Crystal; Space group; Functional; Energy relative to the Fmm2 order [meV/atom]
ordered In0.5Al0.5As0.75P0.25; No. 38; DFT-r2SCAN; 2.701